First-principles data

At the DFT-r2SCAN level, CdHfF6 [P4/mmm, no. 123] ((001) biaxial strain, ε∥ = -2.25%, ε⊥ = 0) shows a mean distance to the closest neighbouring atom of 1.995 angstrom, a minimum distance from F to its nearest neighbors of 1.908 angstrom and a maximum first-shell F–neighbour separation r_max of 2.048 angstrom.